Calculated properties

Formula & System & Functional & Remark & log10 of the reaction rate per free site (s⁻¹) from the gas phase at 1 Torr and 100 °C & log10 of the reaction rate per free site (s⁻¹) from the gas phase at 1 Torr and 200 °C & log10 of the reaction rate per free site (s⁻¹) from the gas phase at 1 Torr and 300 °C & log10 of the reaction rate per free site (s⁻¹) from the gas phase at 1 Torr and 400 °C & log10(k$_f$/s⁻¹) at 100 °C starting from the adsorbed pre-reaction complex & log10(k$_f$/s⁻¹) at 200 °C starting from the adsorbed pre-reaction complex \\
\hline
OH-terminated α-cristobalite SiO$_2$(101) with 4.9 OH nm⁻² as single silanols & reaction O-SiH2(NHtBu)* + NH3 → O-SiH(NH2)(NHtBu)* + H2 (co-reactant's ligand exchange; following O-H* + SiH2(NHtBu)2 → O-SiH2(NHtBu)* + tBuNH2; the grafted Si is bonded to one O of the surface), lateral cell size 1.63 nm² & transition-state theory on RPBE//r²SCAN+rVV10 & r2SCAN+rVV10 missed its lab check on barriers; a higher saddle may lie on the way & -17.1 & -13.3 & -10.9 & -9.1 & -10.7 & -6.1 \\